First-principles data

According to MS1, a neutral Y self-interstitial (Y_i) in Sc2YCaSe4 (P2/m) (32-atom supercell, referenced to the pure elements) (remark: doubtful: it includes the strain energy of another functional's geometry) has a formation energy of 4.38 eV.
According to DFT-r2SCAN, a neutral Ta vacancy (site 1 of 2) in PtSnTa2Se8 (P3m1) (36-atom cell, from the pure elements) (remark: doubtful: it includes the strain energy of another functional's geometry) has a formation energy of 3.26 eV.
According to DFT-r2SCAN, a neutral Ca vacancy (VCa) (14-fold site) in In2Au3PdCa2 (P3m1) (32-atom supercell, referenced to the pure elements) has a formation energy of 3.10 eV.
According to DFT-r2SCAN, a neutral O vacancy (VO) (6-fold site) in RuPbBa2O6 (I4/m) (30-atom supercell, referenced to the pure elements) has a formation energy of 2.04 eV.
According to PET-MAD-S 1.6 (machine-learned potential), neutral Ge on the Pd site (GePd) in RhPdSrGe2 (I-4m2) (25-atom supercell, referenced to the pure elements) has a formation energy of 1.53 eV.
According to DFT-HSE06, a neutral Sb vacancy (next to 4 Al) in In3Al3As4Sb2 (Cm) (36-atom cell, from the pure elements) (remark: doubtful: it includes the strain energy of another functional's geometry) has a formation energy of 3.84 eV.
At the DFT-HSE06 level, neutral Ca on the Sb site (CaSb) in BiCa2SbO6 (R3) (40-atom supercell, referenced to the pure elements) (remark: doubtful: it includes the strain energy of another functional's geometry) shows a formation energy of 0.67 eV.
According to DFT-HSE06, a neutral O vacancy (VO) (3-fold site) in Bi2AgPtO6 (R3) (30-atom supercell, referenced to the pure elements) (remark: doubtful: it includes the strain energy of another functional's geometry) has a formation energy of 1.30 eV.
At the rMS-RPBEl level, a neutral Pt-on-Bi antisite in Pt5SiBi (P4/mmm) (28-atom cell, from the pure elements) (remark: doubtful: it includes the strain energy of another functional's geometry) shows a formation energy of 0.28 eV.
At the DFT-PBEsol level, a neutral Sn vacancy in V6AlSn (Pm-3) (32-atom cell, from the pure elements) shows a formation energy of 3.82 eV.
According to r2SCAN+SOC, neutral interstitial H (H_i) in Cu2AgPd3 (P4/mmm) (24-atom supercell, referenced to the pure elements) has a formation energy of -0.10 eV.
At the r2SCAN+rVV10 level, a neutral Zn vacancy in CoNiZnGe (F-43m) (32-atom cell, from the pure elements) (remark: doubtful: it includes the strain energy of another functional's geometry) shows a formation energy of 0.86 eV.
At the DFT-r2SCAN level, neutral Mg on the Zr site (MgZr) (6-fold site) in Zr3MgC2 (P63/mmc) (36-atom supercell, referenced to the pure elements) shows a formation energy of 3.41 eV.
At the DFT-PBEsol level, a neutral H interstitial in LiScAs2O7 (C2) (33-atom cell, from the pure elements) shows a formation energy of 0.70 eV.
At the DFT-PBEsol level, neutral Ir on the Te site (IrTe) in IrZr6Te2 (P31m) (27-atom supercell, referenced to the pure elements) shows a formation energy of 1.16 eV.
According to rMS-RPBEl, a neutral N vacancy in Hf3C2N (P-3m1) (54-atom cell, from the pure elements) (remark: doubtful: it includes the strain energy of another functional's geometry) has a formation energy of 2.82 eV.
At the SevenNet-0 (machine-learned potential) level, neutral interstitial H (H_i) in Sn2Mo (I4/mcm) (supercell size: 24 atoms, chemical potential limit: Mo-rich) shows a formation energy of 0.72 eV.
According to TPSS, a neutral Pt vacancy (VPt) in PtS2 (Fd-3m) (supercell size: 24 atoms, chemical potential limit: S-rich) (remark: doubtful: it includes the strain energy of another functional's geometry) has a formation energy of 2.75 eV.
At the optB88-vdW level, a neutral Zr vacancy in ZrVRh6 (P4/mmm) (32-atom cell, from the pure elements) (remark: doubtful: it includes the strain energy of another functional's geometry) shows a formation energy of 4.84 eV.
At the PET-MAD-S 1.6 (machine-learned potential) level, a neutral Ag vacancy (VAg) (site 1 of 2) in Ag3AuY4 (P4/mmm) (32-atom supercell, referenced to the pure elements) shows a formation energy of 1.36 eV.
According to WC, neutral Li on the Nb site (LiNb) in NbLi5O5 (C2/c) (44-atom supercell, referenced to the pure elements) (remark: doubtful: it includes the strain energy of another functional's geometry) has a formation energy of 12.49 eV.
According to DFT-r2SCAN, neutral Si on the Zn site (SiZn) in ZnAgCaSi2 (I-4m2) (25-atom supercell, referenced to the pure elements) has a formation energy of 1.21 eV.
According to DFT-PBEsol, a neutral C interstitial in CoNi7 (P-6m2) (24-atom cell, Ni-rich) has a formation energy of 0.74 eV.
At the DFT-HSE06 level, a neutral Hf vacancy (VHf) (site 3 of 3) in NbHf6C7 (R-3m) (42-atom supercell, referenced to the pure elements) (remark: doubtful: it includes the strain energy of another functional's geometry) shows a formation energy of 10.99 eV.